We ran r2SCAN+rVV10 on the etch step *AlF + *O + HF(g) → *AlF-F + *O-H (HF splitting its H-F bond) on fluorinated alpha-phase Al$_{2}$O$_{3}$(0001) carrying 5.1 on-top F and 5.1 bridging F per nm² (at a site with one Al that starts bonded to O at 1.78, O at 1.80, O at 1.88, O at 1.92, O at 1.97 and F at 1.89 Å, 1.37 nm² cell) (remark: not checked against measurements; an adsorbed atom ends beneath the surface; other bonds change too) and found that its reaction energy E$_{rxn}$ of product formation at the best site located, referenced to infinitely separated reactants is 0.54 eV.
We ran RPBE//rev-vdW-DF2 on the surface reaction CHOH_ads → CH_ads + OH_ads on NiAl(100), Al termination and found that its E$_{TS}$ − E$_{IS}$, with the adsorbed reactant as initial state is 0.12 eV.
When polar orthorhombic (Pca21) Hf0.5Zr0.5O2 with Si on 3.12% of the cation sites and Ce on 3.12% of the cation sites (stress-free, one quasi-random Hf15Zr15SiCeO64 cell, lowest unconstrained path found for polarization reversal in 32 formula units) is calculated with HSE06 on r2SCAN+rVV10 geometries, the theoretical E$_{g}$ (at the transition state) is 4.09 eV.
When a sodium–sodium defect pair (Na$_\text{Zn}$–Na$_\text{Zn}$) in sphalerite (zinc(II) sulfide) (charge 0, atom: Na with 6 S at 2.59 to 3.24 Å and 3 Zn at 2.90 to 3.00 Å, part of the defect) is calculated with r2SCAN, the ground-state partial charge on sodium from Bader analysis is 0.83 e.
When AlAs (F-43m) with Mg on 3.12% of the Al sites (6.8×10²⁰ cm⁻³) (periodic array of neutral dopants, at the undoped r2SCAN lattice) is calculated with r2SCAN (remark: not checked against measurements), the change in the Fermi level's distance below the VBM on including SOC (rigid bands of the undoped host holding as many holes) is 0.077 eV.
We ran HSE06 on zinc at the magnesium position in rock-salt magnesia (spin-polarized, total moment 1 μB at charge state +1 and 0 μB at charge state 0) and found that its ΔQ (+1/0) is 1.04 amu^½ Å and its max. atomic displacement, +1/0 is 0.09 Å.
When the reaction O-Ni(acac)* + H2O + H2O → O-Ni(OH)* + Hacac + H2O (co-reactant's ligand exchange; following O-H* + Ni(acac)2 → O-Ni(acac)* + Hacac; the grafted Ni is bonded to one O and one OH of the surface) on hydroxylated α-cristobalite SiO$_{2}$(101) with 4.9 single silanols per nm² (lateral cell area of 1.63 nm²) is calculated with rev-vdW-DF2//r2SCAN+rVV10 (remark: r2SCAN+rVV10 missed its lab check on barriers; no saddle was found), the activation barrier relative to the adsorbed state is 2.25 eV.
We ran HISS on Li on Ga's site next to S on N's site in wurtzite GaN in P63mc (net spin 1 μB at charge 0 and 0 μB at charge -1) (remark: this method missed its lab check) and found that its (0/-) level relative to the valence band maximum is 1.22 eV and its (0/-) level's depth below the conduction band minimum is 2.84 eV.